Computed values

| crystal | space group | functional | remark | B/G | longitudinal sound velocity v_L [km s⁻¹] | shear wave velocity [km s⁻¹] | average acoustic velocity [km s⁻¹] | Debye temp. [K] | amorphous limit of the lattice thermal conductivity [W m-1 K-1] |
|---|---|---|---|---|---|---|---|---|---|
| BaAgCrSe3 | P21/m | r2SCAN | - | 2.02 | 3.73 | 2.04 | 2.27 | 234 | 0.52 |
| PaF5 | I4/m | r2SCAN+rVV10 | - | 1.86 | 2.96 | 1.66 | 1.85 | 223 | 0.57 |
| Mg2NiO3 | Immm | r2SCAN+U | - | 1.43 | 8.64 | 5.20 | 5.75 | 816 | 2.4 |
| LaCoPdP2 | P4/nmm | r2SCAN | metallic, and in good metals electrons carry most of the heat | 1.92 | 5.73 | 3.18 | 3.54 | 416 | 1.0 |
| LaZrZn17 | R3m | r2SCAN | metallic, and in good metals electrons carry most of the heat | 1.52 | 4.94 | 2.92 | 3.24 | 387 | 0.97 |
| Cu9V4O18Cl2 | P-1 | r2SCAN | - | 1.99 | 4.86 | 2.67 | 2.97 | 373 | 1.0 |
| SrFeSn(PO4)3 | R-3 | r2SCAN+U | - | 1.07 | 5.56 | 3.59 | 3.94 | 497 | 1.3 |
| SrLa3MgAlO8 | Amm2 | r2SCAN | - | 1.71 | 6.65 | 3.81 | 4.23 | 534 | 1.4 |